Computed values

formula	symmetry	case	method	remark	result
monoclinic ZrO2	-	C(O) defect, 3-coordinate O site, mean O–Zr bond length 2.09 Å, spin-only moments 1 μB (charge +5) and 0 μB (charge +4), charge +5 in a higher-lying local minimum	DD-r2SCAN	it has rearranged away from the named sites; one charge is never the lowest (negative U)	offset ΔQ of the potential energy curve minima for charge states +5 and +4 4.47 amu^½ Å; largest atomic displacement between the +5 and +4 charge states 0.62 angstrom
O interstitial close to the Si(001)/HfSiO4 interface	-	HfSiO4 on the lower Si(001) face, interface 2, 0.5 Å into the Si, bonded to 3 Si for q = +2, to 2 Si for q = -2	HSE06	one site in one model; a metastable level; its rebonding leaves an atom further out short of a bond; this method missed its lab check	total mass-weighted displacement, -1/-2 1.8 amu^½ Å
β-Si3N4	-	Hf(Si)–Ge(Si) center, total magnetization (μB): 0 for q = 0, 1 for q = -1	HSE06	one charge is never the lowest (negative U); the pair isn't bound at some charges	offset ΔQ of the potential energy curve minima for charge states 0 and -1 2.34 amu^½ Å; largest atomic displacement between the 0 and -1 charge states 0.14 angstrom
diamond cubic Si	Fd-3m, cubic	Fe(i)–C(Si) center, M_tot = 3 μ_B at q = +1, M_tot = 2 μ_B at q = 0, metastable state at q = 0	HISS	the pair isn't bound at some charges	offset ΔQ of the potential energy curve minima for charge states +1 and 0 0.85 amu^½ Å; largest atomic displacement between the +1 and 0 charge states 0.04 angstrom
c-BN	-	V(B) defect, M_tot = 2 μ_B at q = +1, M_tot = 3 μ_B at q = 0, metastable state at q = +1	HISS	may be a broken-symmetry spin state	offset ΔQ of the potential energy curve minima for charge states +1 and 0 0.53 amu^½ Å; largest atomic displacement between the +1 and 0 charge states 0.06 angstrom
wurtzite AlN	-	Cr(Al) defect, total magnetization (μB): 1 for q = +2, 2 for q = +1	DD-r2SCAN	-	offset ΔQ of the potential energy curve minima for charge states +2 and +1 0.82 amu^½ Å; largest atomic displacement between the +2 and +1 charge states 0.08 angstrom
monoclinic HfO2	-	V(O)–V(O) center, O sites with 4 Hf ligands, mean bond length 2.20 Å, and 4 Hf ligands, mean bond length 2.20 Å, net spin moment 1 μB when the charge is -1 and 0 μB when it is -2	HISS	the spin is unsure	offset ΔQ of the potential energy curve minima for charge states -1 and -2 2.01 amu^½ Å; largest atomic displacement between the -1 and -2 charge states 0.08 angstrom
In on Al's site near the interface of Al2O3 on As-terminated In0.5Ga0.5As(001)	-	located 0.4 Å into the amorphous Al2O3 film from interface 1, the upper As-terminated (001) In0.5Ga0.5As surface, bonded to 4 O atoms	HSE06	one site in one model; one charge is only metastable; the glass itself may hold the carrier; includes a wider rearrangement of the stack; not converged with the cell's size; this method missed its lab check; includes rebonding	total mass-weighted displacement, 0/-1 14.5 amu^½ Å
bixbyite In2O3	-	V(In)–Mg(In) center, In sites with 6 O ligands, mean bond length 2.18 Å, and 6 O ligands, mean bond length 2.19 Å, net spin moment 3 μB when the charge is +1 and 2 μB when it is 0	r2SCAN	the same atoms are lower as another defect	offset ΔQ of the potential energy curve minima for charge states +1 and 0 1.66 amu^½ Å; largest atomic displacement between the +1 and 0 charge states 0.21 angstrom
zinc blende GaP	-	Rh(Ga) defect, total magnetization (μB): 0 for q = +2, 1 for q = +1	DD-r2SCAN	-	offset ΔQ of the potential energy curve minima for charge states +2 and +1 1.99 amu^½ Å; largest atomic displacement between the +2 and +1 charge states 0.13 angstrom
rhombohedral LaAlO3	R-3c	vacancy of O, net spin 0 μB at charge +2 and 1 μB at charge +1	HSE06	-	offset ΔQ of the potential energy curve minima for charge states +2 and +1 3.02 amu^½ Å; largest atomic displacement between the +2 and +1 charge states 0.15 angstrom
extra O atom at an interstitial site near the amorphous HfO2/amorphous SiO2 interface	-	z = 4.0 Å into a-SiO2 (z = 0 at interface 1), nearest bonded atoms 2 O at q = +2 and 3 Hf at q = -2	HSE06	one site in one model; a metastable level; the defect moves or rebonds away from this site; its depth differs with its charge; this method missed its lab check; includes rebonding	total mass-weighted displacement, 0/-1 24.5 amu^½ Å
Zn on Hf's site near the interface of amorphous HfO2 on amorphous InGa3Zn2O8	-	2.5 Å into the amorphous HfO2 from interface 2, at a site bonded to 6 O	HSE06	one site in one model; includes a wider rearrangement of the stack; involves a charge at which the stack's own anions bond to each other; not converged with the cell's size; this method missed its lab check; includes rebonding	total mass-weighted displacement, +2/0 26.3 amu^½ Å
rutile (TiO2)	-	Fe(Ti) defect, total magnetization (μB): 4 for q = 0, 5 for q = -1	DD-r2SCAN	depends on the cell's size	offset ΔQ of the potential energy curve minima for charge states 0 and -1 2.37 amu^½ Å; largest atomic displacement between the 0 and -1 charge states 0.14 angstrom
monoclinic InGaZnO4	P2/m, monoclinic	V(Ga)–Zn(Ga) center, cation-ordered structure, total magnetic moment 1 μB for q = -1 and 0 μB for q = -2	r2SCAN	one charge is never the lowest (negative U); the spin is unsure; the pair isn't bound at some charges	offset ΔQ of the potential energy curve minima for charge states -1 and -2 6.24 amu^½ Å; largest atomic displacement between the -1 and -2 charge states 0.61 angstrom
4H-SiC	P63mc	P on C's site next to a vacancy of C, on the hexagonal site of C and the quasi-cubic site of C, net spin 0 μB at charge +1 and 1 μB at charge 0	DD-r2SCAN	one charge is never the lowest (negative U)	offset ΔQ of the potential energy curve minima for charge states +1 and 0 2.17 amu^½ Å; largest atomic displacement between the +1 and 0 charge states 0.28 angstrom
an O vacancy near the interface of Al2O3 on Si(001)	-	0.5 Å into the amorphous Al2O3 from interface 2, the lower (001) face of Si against Al2O3, at a site bonded to 1 Al + 1 Si	HSE06	one site in one model; one charge is only metastable; includes a wider rearrangement of the stack; this method missed its lab check; includes rebonding	total mass-weighted displacement, +1/0 18.6 amu^½ Å
interstitial O near the interface of orthorhombic Hf0.5Zr0.5O2(100) on amorphous SiO2	-	0.5 Å into the amorphous SiO2 from interface 2, bonded to 1 O + 1 Zr at charge 0, bonded to 1 Hf + 1 Si + 1 Zr at charge -2	HSE06	one site in one model; a metastable level; the defect moves or rebonds away from this site; this method missed its lab check; includes rebonding	total mass-weighted displacement, 0/-1 6.9 amu^½ Å
C vacancy near the interface of SiO2 on the polar faces of 4H-SiC (model 3)	-	C-terminated (000-1) 4H-SiC/SiO2 interface 2, site 3.2 Å from it on the 4H-SiC side, bonded to 4 Si	HSE06	one site in one model; includes a wider rearrangement of the stack; involves a charge that breaks a bond of the interface's own; this method missed its lab check; includes rebonding	total mass-weighted displacement, +2/0 11.8 amu^½ Å
hexagonal La2O3	P-3m1, trigonal	O(i) defect, M_tot = 0 μ_B at q = +2, M_tot = 1 μ_B at q = +1, metastable state at q = +1	r2SCAN	one charge is never the lowest (negative U)	offset ΔQ of the potential energy curve minima for charge states +2 and +1 9.12 amu^½ Å; largest atomic displacement between the +2 and +1 charge states 0.73 angstrom
HfZrO4	Pc	C on O's site, on the O site with 1 Hf + 2 Zr neighbours at a mean 2.11 Å, net spin 0 μB at charge 0 and 1 μB at charge -1, in a metastable form at charge -1	DD-r2SCAN	one charge is never the lowest (negative U)	offset ΔQ of the potential energy curve minima for charge states 0 and -1 5.55 amu^½ Å; largest atomic displacement between the 0 and -1 charge states 0.65 angstrom
θ-Al2O3	C2/m, monoclinic	Mg(Al) defect, Al site with 6 O ligands, mean bond length 1.93 Å, net spin moment 2 μB when the charge is +1 and 1 μB when it is 0	HISS	-	offset ΔQ of the potential energy curve minima for charge states +1 and 0 1.74 amu^½ Å; largest atomic displacement between the +1 and 0 charge states 0.19 angstrom
wurtzite GaN	P6_3mc, hexagonal	N(i)–Ge(Ga) center, total magnetization (μB): 2 for q = +2, 1 for q = +1	HISS	the pair isn't bound at some charges	offset ΔQ of the potential energy curve minima for charge states +2 and +1 1.59 amu^½ Å; largest atomic displacement between the +2 and +1 charge states 0.10 angstrom
diamond-cubic Ge	Fd-3m	Bi on Ge's site next to P on Ge's site, net spin 1 μB at charge +1 and 0 μB at charge 0	HSE06	one charge is never the lowest (negative U); it has rearranged away from the named sites	offset ΔQ of the potential energy curve minima for charge states +1 and 0 6.85 amu^½ Å; largest atomic displacement between the +1 and 0 charge states 0.81 angstrom